First-principles data

- Si dangling bond (backed by two N and one O) with P in place of the Si near the interface of SiO2 on Si3N4, 0.7 angstroms inside the Si$_{3}$N$_{4}$ (amorphous) from interface 2: HISS (remark: one site in one model; the glass itself may hold the carrier; the defect moves or rebonds away from this site; the same calculation in HSE06 missed its lab check) transition level above valence band of amorphous Si3N4 (+2/+1) 0.30 eV